Q: What does DFT-r2SCAN give for Cu2MnSe4 (copper manganese selenide) [P-3m1, #164]?
A: The V/N is 20.9 Å3/atom.